Calculations on DyIS (space group P2_1/c, No. 14) with r2SCAN yield a formation energy from the elements of -2.0 eV/atom.